{"formula": "rutile titanium(IV) oxide", "sg": "P4_2/mnm", "case": "Au incorporated on the Ti sublattice, charge -3, atom: Ti with 6 O at 1.82 to 2.01 Å, 3.6 Å from the defect", "xc": "r2SCAN meta-GGA", "ground-state Bader charge of Ti [e]": 2.29, "change in Ti Bader charge relative to the perfect crystal [e]": -0.05}